Calculated properties

Hf₀.₅Zr₀.₅O₂:(Mg,Ta) in the polar Pca2₁ phase, on 3.12% and 6.25% of cation sites respectively, 0 GPa, one Zr₁₅Hf₁₄Ta₂MgO₆₄ quasirandom supercell, lowest of the unconstrained ferroelectric switching paths found, 32 formula units by PBEsol (remark: not checked against measurements) → polarisation switching barrier 49.8 meV per formula unit
antipolar Pbca-Hf₀.₅Zr₀.₅O₂ with 12.5% of the host cations replaced by titanium, Hf₁₄Zr₁₄Ti₄O₆₄ SQS supercell, one configuration, matched to the polar phase's (001) plane at +2% biaxial strain, own lowest-energy orientation by PBEsol (remark: not checked against measurements) → relative energy with respect to the ferroelectric Pca2_1 film -5.2 meV per formula unit
surface step Al(C₂H₅)₃(ads) → Al(C₂H₅)₂(ads) + C₂H₅(ads) on Al/Rh-terminated RhAl(110) with a preadsorbed F coverage of 9.9 nm⁻², A = 1.01 nm² by rev-vdW-DF2 (remark: this method missed its lab check on clean surfaces' barriers; the layer has a lower arrangement that the search missed; the surface itself rearranges; counts from the reactant's rearranged layer; the top may be too high, as its layer is in a higher form than the reactant's; the search may have missed a lower arrangement of the layer; may include a further rebuilding of the surface; it binds differently on the clean surface) → transition-state destabilization relative to the clean surface, both energies referenced to the gas (positive = less stable) -0.65 eV
CoSi [P213], Br migration by the interstitial mechanism, on the way Br takes a site of Co and pushes that atom out, under 1 bar each of HBr and H2, as if the solution stayed dilute and no compound formed by PBEsol + harmonic transition-state theory on rescaled r²SCAN geometries and vibrations (remark: not checked against measurements; the small cell strains the interstitial, raising its energy; the small cell strains the saddle, raising its energy; one saddle of the network is mostly a move of host atoms, with an assumed prefactor; an unconverged hop may be higher) → log₁₀ of the permeability Φ (atoms m⁻¹ s⁻¹) at 100 °C -142.7, log₁₀ of the permeability Φ (atoms m⁻¹ s⁻¹) at 400 °C -71.8, log₁₀ of the permeability Φ (atoms m⁻¹ s⁻¹) at 800 °C -38.9
Br-adsorbed InP(110) (θ = 16.3 Br/nm², initially adsorbate-free surface), reaction Br(g) → Br(surface), cell area 1.47 nm² by HSE06//r²SCAN+rVV10 (remark: r2SCAN+rVV10 missed its lab check on metals; a lower structure may exist; a rebuilt layer, which a real surface needn't reach) → coverage-averaged reaction energy, 0 → this coverage -2.14 eV
H_O centre in a-In₂O₃ computed in 150-atom cells by DD-PBE0 (remark: a learned potential made the glass; not checked against measurements; leaves out levels buried in the valence band; some of its traps are shallow in r2SCAN, and may ionise in a larger cell) → σ_sites of the occupied KS defect level, charge -1 0.25 eV
bare monoclinic WO3(001), etch step *W + *OH + HBr(g) → *W-Br + H2O(g) (HBr turning OH into H2O; once the site has reacted with 1 HBr), 1.08 nm² cell by RPBE//r²SCAN+rVV10 (remark: not checked against measurements; other bonds change too) → lowest reaction energy found among the sites, separated reactants to separated products 0.34 eV
cleavage of the Ge–Ge bond in the Ge cluster model Ge(OH)F₂-GeH₃ by aqueous HF₂⁻, extra explicit waters: 3, etchant: 1 M, mechanism: associative, path: alternative to the lowest found by ωB97M-V/C-PCM//B3LYP-D4 (remark: this method missed its lab check; rough, as a constrained structure stands in for a saddle; ωB97M-V's barriers for Ge and SiGe are far above those from measured etch rates) → largest free energy barrier at 25 °C measured from the reactants or any preceding minimum 131.5 kJ mol⁻¹
surface reaction N₂O(ads) → NO(ads) + N(ads) on Cp-covered Rh(111) (1.9 Cp nm⁻²), A = 1.57 nm² by rev-vdW-DF2 (remark: this method missed its lab check on clean surfaces' barriers; the clean surface's cell may differ in width) → transition-state destabilization relative to the clean surface, both energies referenced to the gas (positive = less stable) -0.02 eV
amorphous In-Ga-Zn-O (In:Ga:Zn = 2:1:3), O atom (neighbours Ga at 1.81 Å (which has 4 O), Zn at 2.05 Å (4 O), In at 2.16 Å (6 O)), pristine, quenched model 5, 1 eV broadening, energies calibrated against the measured ZnO peak by r²SCAN with a full core hole (remark: not checked against measurements; a learned potential made the glass) → absolute height of the 1st of 2 peaks in the oxygen K-edge absorption spectrum 0.96 Mb, X-ray absorption cross-section σ at the 2nd of 2 O K-edge peaks 1.01 Mb
Pd₂Si (palladium silicide) [#189], vacancy-assisted Pt migration, substitutional on the Pd site, paired with a Pd vacancy, chemical potentials limited by the elemental phases or spontaneous vacancy formation, competing compounds neglected by optB86b-vdW on r²SCAN geometries (remark: the same calculation in r2SCAN missed its lab check; diffusion in real samples may be far faster) → E_a for diffusion, equilibrium c_v, Pd-rich 2.63 eV, E_a for diffusion, equilibrium c_v, Si-rich 1.62 eV
CH(a) → C(a) + H(a) step on a Ni₂Al₃(10-11) slab with Al termination by rev-vdW-DF2 (remark: not checked against measurements) → reaction energy E_rxn, non-interacting separate adsorbates 0.57 eV
gaseous GaC6H16NO, the monomer of Ga2(C2H6NO)2(Et)4 (C2H6NO has SMILES NCC[O-]), from the crystal with space group P21/c, 2 formula units per primitive cell, hypothetical packing copied from the Al analogue by rev-vdW-DF2 → net dipole moment 4.41 D, lowest harmonic vibrational frequency 39 cm⁻¹
HfZrO₄ (HZO) [#7], H at an interstitial site next to an O vacancy (Hᵢ–V(O)), 2Hf+1Zr-coordinated O site (mean 2.11 Å), net spin polarization 0 μB in the +3 charge state and 1 μB in the +2 charge state by HSE06 (remark: one charge is never the lowest (negative U); the pair isn't bound at some charges) → (3+/2+) defect level above the top of the valence band 3.73 eV, (3+/2+) defect level below the bottom of the conduction band 1.89 eV
sapphire (aluminum oxide), Al vacancy next to Hf replacing Al (V(Al)–Hf(Al)), lowest-energy configuration for each charge state by HSE06 (remark: not checked against measurements) → variation in defect formation energy with Fermi level at the top of the valence band, charge state -2, isotropic volume change of -1.5% 334 meV, variation in defect formation energy with Fermi level at the top of the valence band, charge state -2, isotropic volume change of +1.5% -340 meV, strain-induced shift in formation energy under -2% in-plane biaxial strain on (001), q = -2, E_F = E_VBM 277 meV, strain-induced shift in formation energy under +2% in-plane biaxial strain on (001), q = -2, E_F = E_VBM -830 meV, ΔE_form (-1% strain, uniaxial stress ∥ [100], q = -2, E_F at VBM, most stable orientation) 1 meV, ΔE_form (+1% strain, uniaxial stress ∥ [100], q = -2, E_F at VBM, most stable orientation) -172 meV
Pd at the coincidence interface of Ru(0001) with Ti-terminated TiN(111), one solute atom per 1.01 nm², matched at 16:13 surface cells, rotated by 13.9°, TiN strained by 0.3% and 0.3% by PBEsol (remark: the same calculation in r2SCAN missed its lab check; an idealized interface, with no sites tried inside the TiN; the conductor would break within itself first) → ΔW_sep per solute atom (Rice-Wang), solute on the Ru fracture surface, negative for embrittlement -0.19 eV
W (tungsten) [#223], calcium impurity atoms dissolved by optB86b-vdW on r²SCAN geometries (remark: the same calculation in r2SCAN missed its lab check on differences between solutes) → equilibrium E_a for diffusion via vacancies, from the ground-state site 5.62 eV
ZnInGaO4 [R3m], Sr on Ga's site, ordered model, charge -1, no free-carrier scattering, 1e20 defects/cm³, averaged over directions by PBEsol (partly with r²SCAN force constants) + T-matrix and Boltzmann transport (remark: the same calculation in r2SCAN missed its lab check on dopants that give free carriers; the real, disordered material conducts heat much less well) → lattice thermal conductivity κ_L at room temperature in the mass-only approximation for defect scattering 22.6 W/(m K)
otherwise clean Si(001)-2×1 with rebonded SB steps, reaction SiH2CH3* → SiH2* + CH3* (decomposition of an adsorbed fragment; the group's CH3 moves to a surface Si atom that is two bonds from its site, and its Si atom bonds to a surface Si atom that is bonded to its site) at two neighbouring rebonded atoms at a step's foot (Si-SiH2CH3 and Si-H), 4.73 nm² cell by transition-state theory on HSE06-D3(BJ)//r²SCAN+rVV10 (remark: r2SCAN+rVV10 missed its lab check on barriers; a bare dimer is flat rather than buckled in some state; its electronic state is in doubt; the steps were kept buckled, though a level form with spins is lower in some methods) → log k (base 10, s⁻¹), 400 °C 2.2, log k (base 10, s⁻¹), 600 °C 4.4, log k (base 10, s⁻¹), 800 °C 5.8, log k (base 10, s⁻¹), 1000 °C 6.7
C on Si's site with added F near the interface of nitrided SiO2 on the polar faces of 4H-SiC, 0.7 Å into the 4H-SiC from interface 1 (4H-SiC Si face (0001), SiO₂ nitrided) by HSE06 (remark: one site in one model; not checked against measurements) → energy released on binding a free F atom, with the defect in charge state +2 both before and after 4.35 eV, energy released on binding a free F atom, with the defect in charge state +1 both before and after 6.02 eV, energy released on binding a free F atom, with the defect in charge state 0 both before and after 4.64 eV, energy released on binding a free F atom, with the defect in charge state -1 both before and after 6.32 eV, energy gained on binding a free F atom with the Fermi level at the top of the 4H-SiC valence band 6.02 eV, E_bind(F) (isolated-atom reference, exothermic positive, E_F at midgap of 4H-SiC) 4.81 eV
amorphous Ga-Zn oxide (Ga:Zn = 1:2), O atom (bonded to 1 Ga and 2 Zn; 3.04 Å from the defect) at interstitial H (charge -1; as a hydroxyl; nearest metals Zn at 2.4 Å, Zn at 2.4 Å, Zn at 2.4 Å, Zn at 2.7 Å and Ga at 2.9 Å) by r²SCAN (remark: not checked against measurements; a learned potential made the glass; it may ionize in a larger cell; metals trap two of the electrons, and in HSE06 such forms are almost never as stable as charge +1; includes a lasting rearrangement of the glass; without the cell's charged background, about 0.2 eV higher per unit of positive charge; with the core hole its sign may differ) → O 1s binding energy shift without final-state effects, relative to the O average in the defect-free film -0.50 eV, initial-state contribution to the O 1s binding energy shift, referenced to the same atom with no defect present -0.01 eV
unpassivated (0001) face of hexagonal La₂O₃, ordered monolayer of the thiol C18H38S (R-SH → RS* + H*, R = octadecyl, H* on a surface anion), molecules packed at 2.99 per nm², 2 to a cell by optB88-vdW on rev-vdW-DF2 geometries (remark: not checked against measurements; includes a rearrangement of the surface) → reaction energy per molecule relative to the uncoated surface and gas-phase molecules (negative = favorable) -3.15 eV
thermal ALD of MoSi2 on Mo/Si-terminated tetragonal MoSi2(110) from Mo((CH3)3CN)2(N(CH3)2)2, then Si2Cl6, then H2, doses: 10 Pa for 2 s then 100 Pa for 10 s then 100 Pa for 10 s, with 5 s purges by a mean-field microkinetic model on optB88-vdW//rev-vdW-DF2 (worse than guessing on published processes) (remark: this model missed its lab check; growth from the precursor alone may be false; the model has no sink for the precursor's carbon, so any that stays limits growth; some by-products' volatility is assumed; saturation is unsure, as dense layers rebuild the surface; no growth of MoSi2, with solid Si3N4 favoured; that may be false, as this functional puts deposition too far uphill) → net Mo loading per cycle at T = 100 °C 0.00 atoms/nm², net Si loading per cycle at T = 100 °C 0.00 atoms/nm², net Mo loading per cycle at T = 200 °C 0.00 atoms/nm², net Si loading per cycle at T = 200 °C 0.00 atoms/nm²
gaseous GaMe2(NH3), name: amminedimethylgallium by binary-encounter-Bethe (BEB) theory on G0W0 levels//ωB97X-D3(BJ) (remark: not checked against measurements) → total electron ionization cross section at 8 eV 0.495 Å², total electron ionization cross section at 10 eV 1.08 Å², total electron ionization cross section at 12 eV 1.83 Å², total electron ionization cross section at 15 eV 3.46 Å², total electron ionization cross section at 20 eV 6.43 Å², total electron ionization cross section at 30 eV 10.5 Å²